DFT results

* Pt2In3Ga (P-4m2): PW91 N(E) within ~0.2 eV of E_F 0.414 states/eV per atom
* SnO, sheet, +2% biaxial strain in its plane: PET-OMAD-S (machine-learned potential) lowest zone-center optical phonon frequency (negative if imaginary) 106.2 cm-1
* hexagonal NiSe (P63/mmc), at 2.5 GPa: DFT-PBEsol N(E) within ~0.2 eV of E_F 0.617 states/eV per atom, average Fermi velocity 4.278 10⁵ m/s
* Co3NiSi8 (R-3m), at 10 GPa: GFN1-xTB (tight binding) atomic volume 13.1 Å3/atom
* InGa3TeSe3 (P3m1), +1.2% shear strain between [1-100] and [11-20]: HSE03 calculated E_g (direct) 0.810 eV
* SnGeSe2 (R-3m), +5.4% shear strain between [11-20] and [1-100]: DFT-PBE nearest-neighbor distance averaged over all atoms 2.848 Å, shortest Sn–X distance (X in the first shell) 2.956 Å, maximum first-shell Sn–neighbour separation r_max 3.041 Å
* RbCsCuBr4 (I-4m2): DFT-HSE06 calculated E_g 1.99 eV
* 1T-TiSe2 (P-3m1), at 4 GPa: vdW-DF-C09 lowest zone-center optical phonon frequency (negative if imaginary) 143.6 cm-1
* ScAlO3 (R3m): MACE-MPA-0 (machine-learned potential) lowest zone-center optical phonon frequency (negative if imaginary) 192.2 cm-1
* TiSi2GeO8 (P-1), at 12 GPa: rigid-ion Morse (force field) atomic volume 8.8 Å3/atom
* SnSi3 (P3m1), +3.6% uniaxial strain along [1-100]: PET-MAD-S 1.6 (machine-learned potential) atomic volume 24.0 Å3/atom
* Ga3AlN4 (P3m1), -1.5% uniaxial strain along [0001]: GW (G0W0 from PBE) calculated E_g 3.41 eV; vs experimental value: Al0.25Ga0.75N (alloy): optical gap 4.2 eV (film, nanostructure, 10 K, approximate absorption edge, waveguide layer in GaN quantum dot heterostructure, photoluminescence excitation)
* BaSr2MgGe2O8 (P-3m1), -3% biaxial strain in the (0001) plane: GLLB-SC CBM effective mass 0.47 mₑ
* GeSi2C2Sn (Cm), -1.5% biaxial strain in the (100) plane: DFT (LDA) N(E) within ~0.2 eV of E_F 0.104 states/eV per atom, energy relative to the unstrained structure 6.295 meV/atom, avg. in-plane stress (+ = tension) -4.644 GPa
* K4OI2 (I4/mmm), +1% biaxial strain in the (100) plane: DFT-PBE (remark: doubtful: the differences between the cells may be largely numerical noise or rounding) CBM effective mass 0.35 mₑ
* ErZrC4 (Pmmm): DFT-PBEsol formation energy 0.10 eV per atom
* RhPt2 (Immm): DFT-PBE atomic volume 15.1 Å3/atom
* BiTeCl (P6_3mc), +4.5% biaxial strain in the (0001) plane: PBE+D3(BJ) (remark: doubtful) mean high-frequency relative permittivity 9.985, orientationally averaged refractive index in the long-wavelength limit 3.160
* Sr2HfSnO6 (Fm-3m), at 2 GPa: DFT-r2SCAN CBM effective mass 0.36 mₑ
* MgP2SnS6, free-standing 2D crystal, +0.8% biaxial strain in its plane: DFT-PBEsol VBM depth below vacuum 5.72 eV
* Si-III, +3% biaxial strain in the (001) plane: DFT-PBE calculated density 2.416 g/cc, nearest-neighbor distance averaged over all atoms 2.353 Å, shortest Si–X distance (X in the first shell) 2.353 Å, maximum first-shell Si–neighbour separation r_max 2.453 Å, lattice strain perpendicular to the (001) planes -1.402 %; vs experimental value: Si (Si-III (gamma), cubic, Ia-3): density 2.559 g/cm³ (metastable, after pressure release)
* bcc Nb, -0.75% biaxial strain in the (001) plane: PET-OMAD-S (machine-learned potential) energy relative to the unstrained structure 1.001 meV/atom, avg. in-plane stress (+ = tension) -1.245 GPa
* Be2TaVC2 (P-6m2): DFT-PBEsol atomic volume 8.5 Å3/atom
* Ga3AlAs4 (R3m), +1% uniaxial strain along [1-100]: DFT-PBEsol calculated E_g (direct) 0.560 eV; vs experimental value: Ga0.75Al0.25As (alloy, F-43m): band gap 1.81 eV (film, 300 K, direct, reflectivity)